First-principles data

DFT-HSE06 run on intermetallic MnAuZn6 (space group P4/mmm), Ag atom occupying a Zn lattice site (next to 4 Mn and 8 Zn), 16.7% Ag doping finished: density of states within about 0.4 eV of the Fermi level = 0.242 states/eV per atom, spin polarisation near the Fermi level = -17.40 %, net spin moment of the cell = 4.29 μB, largest spin moment on one atom = 4.420 μB
HSEsol run on intermetallic SrLa3Zn2 (space group P4/mmm), Cu atom occupying a Zn lattice site, 1 in every 8 substituted (remark: doubtful: the cells may be in different spin or electronic states, so their differences needn't come from the stated change) finished: density of states within about 0.4 eV of the Fermi level = 0.875 states/eV per atom
DFT-PBEsol run on TiS (space group P63/mmc) finished: density of states within about 0.4 eV of the Fermi level = 0.555 states/eV per atom
DFT-r2SCAN run on tantalum titanium carbide (Ta5Ti2C7) (space group R-3m), Si atom occupying a C lattice site (site 1 of 4), 4.76% Si doping finished: density of states within about 0.4 eV of the Fermi level = 0.291 states/eV per atom
DFT-PBEsol run on titanium tantalum aluminum carbide (Ti3Ta2Al2C3) (space group R-3m) finished: density of states within about 0.4 eV of the Fermi level = 0.312 states/eV per atom
DFT-r2SCAN run on Cu6AsPS4Se4 (space group Amm2) finished: density of states within about 0.4 eV of the Fermi level = 0.173 states/eV per atom, energy of mixing from Cu3AsS2Se2 and Cu3PS2Se2 in the Fmm2 structure = 3.148 meV/atom
optB88-vdW run on intermetallic PtZn7 (space group Fm-3m) finished: density of states within about 0.4 eV of the Fermi level = 0.254 states/eV per atom
rev-vdW-DF2 run on Ta3PbS6 (space group P63/mcm), Sb substituting for Ta (site 1 of 2), 1 in 12 finished: density of states within about 0.4 eV of the Fermi level = 0.319 states/eV per atom
DFT-PBEsol run on Hf6Ta2Si2GeC (space group C2) finished: density of states within about 0.4 eV of the Fermi level = 0.405 states/eV per atom, shear modulus (Hill average) = 116.0 GPa, Young's modulus (Hill average) = 284.1 GPa, highest zone-centre vibration of the computed cell = 390.5 cm⁻¹, energy of mixing from Hf3TaSiGe and Hf3TaSiC in the Aem2 structure = 53.58 meV/atom, Poisson's ratio (Hill average) = 0.225
DFT-PBEsol run on hexagonal Laves phase Be2W finished: density of states within about 0.4 eV of the Fermi level = 0.247 states/eV per atom
TM run on Pt5Pd2Zn (space group C2/m) finished: density of states within about 0.4 eV of the Fermi level = 0.994 states/eV per atom
r²SCAN+D3(BJ) run on calcium indium nitride (CaInN) (space group P4/nmm), neutral N monovacancy, supercell of 24 atoms finished: density of states within about 0.4 eV of the Fermi level = 0.117 states/eV per atom
BEEF-vdW run on intermetallic Au6AgIn3 (space group P21/m), neutral antisite Ag on the In sublattice (next to 7 Au and 1 In), supercell of 40 atoms finished: density of states within about 0.4 eV of the Fermi level = 0.313 states/eV per atom
r²SCAN+SOC run on intermetallic RuZn6 (space group Fm-3m), In atom occupying a Zn lattice site, 1 in every 24 substituted finished: density of states within about 0.4 eV of the Fermi level = 0.350 states/eV per atom
DFT-HSE06 run on intermetallic MgSc2In (space group Fm-3m) finished: density of states within about 0.4 eV of the Fermi level = 0.577 states/eV per atom
DFT-HSE06 run on intermetallic SrRh4Ga6 (space group P-6m2), neutral Ga self-interstitial, supercell of 33 atoms finished: density of states within about 0.4 eV of the Fermi level = 0.324 states/eV per atom